Calculated properties

compound  space group  system  theory  result  lab value
Ga2PdSc4Zn  No. 166  -  r2SCAN meta-GGA  a-axis length 4.711 angstrom; c-axis lattice parameter 23.04 angstrom; mass density 5.525 g/cm3; ⟨d_NN⟩ 2.866 angstrom; shortest nearest-neighbor distance 2.851 angstrom  -
AgCo4Nb2W  No. 47  -  r2SCAN meta-GGA  a-axis length 3.729 angstrom; b lattice parameter 3.823 angstrom; c-axis lattice parameter 7.518 angstrom; mass density 11.05 g/cm3; ⟨d_NN⟩ 2.569 angstrom; average distance between Ag and its 12 nearest neighbours 2.741 angstrom  -
Al3NiPtRh  No. 99  -  DFT (PBEsol)  a-axis length 2.925 angstrom; c-axis lattice parameter 9.170 angstrom  -
Nb2RhV3  No. 194  zirconium-on-niobium substitution, 1 out of 12  r2SCAN meta-GGA  a-axis length 5.021 angstrom; c-axis lattice parameter 8.372 angstrom; mean dopant–neighbour distance over the 16 closest atoms 3.016 angstrom; volume change per atom 0.710 %  -
Al3Cu3Ni2  No. 189  -  r2SCAN meta-GGA  a-axis length 6.493 angstrom; c-axis lattice parameter 2.697 angstrom  -
As2S2Se  -  Zn substituting for As (site 2 of 2) in a sheet, 1 in 8  r2SCAN meta-GGA  a-axis length 9.420 angstrom; b lattice parameter 11.88 angstrom; vertical distance between the top and bottom atoms 3.748 angstrom; mean dopant–neighbour distance over the 3 closest atoms 2.286 angstrom; relative variation of the area per atom -0.885 %  -
P2ScZr  No. 166  -  r2SCAN meta-GGA  a-axis length 3.740 angstrom; c-axis lattice parameter 18.41 angstrom  -
GeSe  No. 44  -  HSE06 hybrid DFT  a-axis length 3.732 angstrom; b lattice parameter 14.25 angstrom; c-axis lattice parameter 5.878 angstrom; mass density 4.832 g/cm3; ⟨d_NN⟩ 2.554 angstrom; shortest nearest-neighbor distance 2.525 angstrom  GeSe (orthorhombic, Pnma): density 5.52 g/cm³